{"formula": "La₀.₇₆₇In₀.₂₃₃Te", "sg": "Fm-3m", "case": "random alloy", "xc": "r2SCAN+rVV10", "alloy mixing energy E_mix [meV atom⁻¹]": -40.5, "regular solution parameter Ω [eV per shared site]": -0.453, "volumetric mass density [g cm⁻³]": 6.29, "volume in excess of the Vegard's law prediction [%]": 5.1}